First-principles data

Si-C bond cleavage of the SiF3-CF3 cluster by the HF2⁻ anion in aqueous solution (pristine or plasma-exposed low-k film model) (3 further explicit waters, etchant at 1 mol/L, associative path) was studied in PBE0-D3(BJ)/SMD//B3LYP-D4 (remark: this method missed its lab check), where its largest free energy barrier at 25 °C measured from the reactants or any preceding minimum equals 110.6 kJ/mol and its log10 of the per-bond transition state theory rate in s⁻¹ at 25 °C in 1 M etchant equals -6.6.
the aqueous cleavage of the Si-C bond of SiF3-CH2NH2 (a cluster model of a low-k film, as made or after a plasma) by OH⁻ (3 further explicit waters, etchant at 1 mol/L, associative path) was studied in r2SCAN-D4/SMD//B3LYP-D4 (remark: this method missed its lab check), where its ΔG of the product complex vs. separated reactants (25 °C) equals -176.9 kJ/mol.
Within harmonic transition-state theory on optB88-vdW//rev-vdW-DF2, the surface reaction Al(CH3)2Cl_ad → Al(CH3)2_ad + Cl_ad on Al-terminated RuAl(100) in the presence of 13.0 coadsorbed F per nm² (1.07 nm² cell) (remark: the same calculation in rev-vdW-DF2 missed its lab check on clean surfaces' barriers; the layer rearranges into a higher form than its reference, and a lower one may exist; any barrier to entering the layer is left out; may be too fast, as any rise to the separated fragments isn't counted) is found to have a common logarithm of the reaction probability per surface collision from the gas phase at 300 °C, layer blocking not included of 0.0.
An In atom occupying a Hf lattice site next to Cu at an interstitial site (In(Hf)–Cu(i)) in monoclinic HfO2 (space group P21/c) (charge -1, spin 1/2, about C1 symmetry, nucleus: O with 4 Hf at 2.12 to 2.30 Å, 2.89 Å from the atom with the most spin) was studied in PBEsol on HSE06 geometries (remark: this charge is never the stable one), where its isotropic part of the ¹⁷O hyperfine tensor equals -9.27 MHz, its A_dip(¹⁷O) (A∥ = A_iso + 2A_dip) equals -6.70 MHz, its ¹⁷O quadrupole coupling constant equals -0.40 MHz and its Voronoi spin population of the atom equals 0.060 electrons.
Within DD-PBE0 on HSE06 geometries, F on O's site next to N on O's site in HfSiO4 (space group I41/amd) (charge +1, spin 1/2, about Cs symmetry, nucleus: Hf with 6 O at 2.03 to 2.23 Å, 1 N at 2.28 Å and 1 F at 2.31 Å, 2.28 Å from the atom with the most spin) is found to have a Voronoi spin population of the atom of -0.011 electrons.
F-adsorbed Rh(111) (θ = 12.1 F/nm², initially adsorbate-free surface) (0.75 nm² cell) was studied in r2SCAN+rVV10 (remark: a rebuilt layer, which a real surface needn't reach; r2SCAN+rVV10's magnetism here may be an artefact), where its back-bond scission count per cell equals 9.
Within transition-state theory on HSE06-D3(BJ)//r2SCAN+rVV10 with a ωB97M-V cluster correction, the etch step (*Si)2SiCl2 + Br(g) → (*Si)SiBrCl2 + *Si• (Br• breaking the Si-Si back bond; once the site has reacted with 1 Cl2) on Si(100)-(2×1), with one Cl on each dimer atom (1.18 nm² cell) (remark: r2SCAN+rVV10 missed its lab check on barriers; includes the strain of a crowded layer; semilocal DFT tends to lower or remove radicals' barriers; the path was followed in a higher electronic state) is found to have a base-10 logarithm of the forward rate constant in s⁻¹ at 25 °C, with the adsorbed state as the initial state of 7.5 and a base-10 logarithm of the forward rate constant in s⁻¹ at 250 °C, with the adsorbed state as the initial state of 9.5.
Interstitial Ag in β-Si3N4 (space group P63/m) (charge 0, spin 1/2, about C3h symmetry, nucleus: N with 3 Si at 1.73 to 1.74 Å, 5.98 Å from the atom with the most spin, mean of 6 alike) was studied in DD-PBE0 on HSE06 geometries, where its ¹⁴N isotropic hyperfine coupling constant equals 1.14 MHz, its ¹⁴N dipolar HFCC A_dip (A∥ = A_iso + 2A_dip) equals 0.07 MHz, its ¹⁴N nuclear quadrupole coupling constant equals -2.37 MHz and its Voronoi spin population of the atom equals 0.002 electrons.
Ru(dmbd)(CO)3 adsorbed on Ru(10-15) precovered with 5.9 O per nm² (1.69 nm² cell, dmbd: 2,3-dimethylbutadiene) was studied in rev-vdW-DF2 (remark: the search may have missed a lower arrangement of the layer), where its net QTAIM charge on the adsorbate equals -0.96 e, its work-function difference between the surface with and without the adsorbate equals -0.84 eV and its highest unscaled harmonic adsorbate frequency ω_max equals 3109 cm^-1.
A Ga atom occupying an Al lattice site next to an Y atom occupying an Al lattice site (Ga(Al)–Y(Al)) in wurtzite AlN (space group P63mc) (charge +1, spin 1/2, about C1 symmetry, nucleus: Y with 5 N at 2.14 to 2.85 Å, part of the defect, 2.2 Å from the atom with the most spin) was studied in hybrid DFT (HSE06), where its Voronoi spin population of the atom equals 0.053 electrons, its l = 0 projected spin population in the atom's PAW sphere equals 0.002 electrons, its integrated p spin density inside the atomic PAW sphere equals 0.063 electrons, its Nd↑ − Nd↓ in the atom's PAW sphere equals 0.067 electrons and its f-electron spin density integrated over the atomic PAW sphere equals 0.008 electrons.
Within hybrid DFT (HSE06), O vacancy decorated with 2 F atoms near the amorphous Hf0.5Zr0.5O2/amorphous SiO2 interface (1.2 Å into the amorphous Hf0.5Zr0.5O2 from interface 1) (remark: one site in one model; a nearby site is lower; a lower state of another sort isn't counted; a lower structure may be missing; includes a wider rearrangement of the stack; not checked against measurements) is found to have an energy released on binding 2 free F atoms, for EF = E_VBM of amorphous Hf0.5Zr0.5O2 of 4.09 eV and a binding energy of 2 F relative to free atoms (positive = bound), with the Fermi level at midgap of amorphous Hf0.5Zr0.5O2 of 9.40 eV.
Within r2SCAN ΔSCF, an O atom (neighbours Ga at 1.87 Å (which has 4 O), Ga at 1.91 Å (3 O), In at 2.20 Å (6 O); 1.95 Å from the defect) at an O vacancy holding one H (charge -1; as H on metal; the missing O was bonded to 3 Ga; nearest metals Ga at 1.6 Å, Ga at 1.8 Å, Ga at 2.5 Å, Ga at 3.4 Å and Ga at 3.6 Å) in indium gallium oxide (amorphous, 1 In per 5 Ga) (remark: not checked against measurements; a learned potential made the glass; metals trap two of the electrons, and in HSE06 such forms are almost never as stable as charge +1; without the cell's charged background, about 0.2 eV higher per unit of positive charge) is found to have an O 1s core-level binding energy shift relative to the O average in the defect-free film of -0.95 eV.